{"formula": "Cu (copper)", "sg": "Fm-3m", "case": "cleavage fracture on a (111) plane decorated with Nb_Cu substitutional defects, Nb areal density 4.52 nm⁻², i.e. 1 per 4 in-plane primitive cells, uncharged cell, interlayer spacing 2.06 Å at the cut", "xc": "RPBE on rescaled r2SCAN geometries", "remark": "the same calculation in r2SCAN missed its lab check", "relaxed ΔW_sep per Nb atom (bulk-to-surface E_seg, negative if embrittling) [eV]": 0.20, "relative shift of the relaxed separation work from the pure-crystal value [%]": 6.0}
{"formula": "interstitial H in amorphous Ga-Zn oxide (Ga:Zn = 2:1)", "case": "charge +1, as a hydroxyl whose O is bonded to Ga at 1.88 Å, Zn at 2.02 Å, with the next O 1.97 Å from H", "xc": "r²SCAN", "remark": "a learned potential made the glass; this method's wavenumbers just missed their lab check", "calculated harmonic O-H stretch frequency [cm⁻¹]": 3464, "d_O-H [Å]": 0.980, "QB(H) [e]": 0.61}
{"formula": "amorphous In-Zn-O with In:Zn = 1:1", "case": "In atom (bonded to 5 O; to 6 O without the defect; 2.46 Å from the defect) at an O vacancy (charge +2; the missing O was bonded to 4 In; nearest metals In at 2.3 Å, In at 2.3 Å, In at 2.3 Å, In at 2.5 Å and In at 3.3 Å)", "xc": "r²SCAN", "remark": "such values missed their lab check, which had only other elements; a learned potential made the glass; the structure isn't a minimum in HSE06; includes a lasting rearrangement of the glass", "QCC C_Q for In-115 [MHz]": -215, "asymmetry parameter η of the electric field gradient tensor": 0.87}
{"formula": "the gas-phase reaction Al(CH3)2Cp → Al(CH2)Cp + CH4", "xc": "transition-state theory on ωB97M-V//PBE0-D3(BJ) with Lindemann falloff", "remark": "this method missed its lab check on main-group rates", "log₁₀ of the unimolecular rate constant k_uni (s⁻¹) at 300 °C in 100 Pa of N₂": -15.7}